DFT results

According to LDA, HfZrCoSi<sub>2</sub> [I-4m2, tetragonal] has an orbital magnetic moment μ<sub>L</sub> of the most magnetic species of 0.024 μB, a Poisson's ratio from the Hill-averaged bulk and shear moduli of 0.401, a polycrystalline longitudinal elastic wave velocity v<sub>l</sub> of 5.009 km/s, an isotropic aggregate V<sub>S</sub> of 2.040 km/s and a θ<sub>D</sub> from the mean sound velocity of 274.1 K.
At the LDA level, Fe<sub>2</sub>PtMnNi<sub>4</sub> [P4/mmm, tetragonal] shows an orbital magnetic moment μ<sub>L</sub> of the most magnetic species of 0.016 μB, a Poisson's ratio from the Hill-averaged bulk and shear moduli of 0.285, a polycrystalline longitudinal elastic wave velocity v<sub>l</sub> of 5.583 km/s, an isotropic aggregate V<sub>S</sub> of 3.063 km/s and a θ<sub>D</sub> from the mean sound velocity of 457.6 K.
At the PBEsol level, Fe<sub>3</sub>Ge [Pm-3m, cubic] (-1% uniaxial strain parallel to [001]) shows an orbital magnetic moment μ<sub>L</sub> of the most magnetic species of 0.052 μB, an E<sub>strain</sub> of 0.307 meV per atom and a longitudinal stress in uniaxial tension (+) or compression (−) of -0.859 GPa.
At the PBEsol level, CoNi<sub>2</sub>Pd [P4/mmm, tetragonal] (-1% (001) biaxial strain) shows an orbital magnetic moment μ<sub>L</sub> of the most magnetic species of 0.078 μB, an E<sub>strain</sub> of 1.780 meV per atom and a mean in-plane stress (negative in compression) of -2.561 GPa.
At the r2SCAN level, MnCo2Ni [I-4m2] (remark: doubtful) shows an orbital magnetic moment μ<sub>L</sub> of the most magnetic species of 0.014 μB.